DFT results

## ScPd6Zn5 (Cmmm)
r²SCAN results
Im ε_inter at ħω = 0.5 eV: 53
Im ε_inter at ħω = 0.75 eV: 35
Im ε_inter at ħω = 1 eV: 24
Im ε_inter at ħω = 1.25 eV: 24
Im ε_inter at ħω = 1.5 eV: 21
Im ε_inter at ħω = 2 eV: 15

## SrPdSb (I41md)
r2SCAN+rVV10 results
Im ε_inter at ħω = 3 eV: 8.3
Im ε_inter at ħω = 5 eV: 5.9